Calculated properties

Compound	Functional	Remark	Result
O-site vacancy in amorphous quaternary In–Ga–Zn–O, In:Ga:Zn = 3:1:1	DD-PBE0 + transition-state theory with r2SCAN prefactors	a learned potential made the glass; not checked against measurements	std. dev. over samples of the defect's diffusion activation energy, q = +2, 100–400 °C 0.29 eV
interstitial H in amorphous Ga-Zn oxide (Ga:Zn = 2:1)	r2SCAN + transition-state theory	a learned potential made the glass; the activation energy is too high, to judge by measurements	std. dev. over samples of the defect's diffusion activation energy, q = +1, 100–400 °C 0.14 eV
interstitial H in amorphous In-W-Zn oxide (In:W:Zn = 3:1:2)	HISS + transition-state theory with r2SCAN prefactors	a learned potential made the glass; the activation energy is too high, to judge by measurements on In-Ga-Zn oxides	std. dev. over samples of the defect's diffusion activation energy, q = +1, 100–400 °C 0.18 eV
interstitial H in amorphous In-Sn-Zn-O with an In:Sn:Zn atomic ratio of 4:1:1	HSE06 + transition-state theory with r2SCAN prefactors	a learned potential made the glass; the activation energy is too high, to judge by measurements on In-Ga-Zn oxides	std. dev. over samples of the defect's diffusion activation energy, q = +1, 100–400 °C 0.10 eV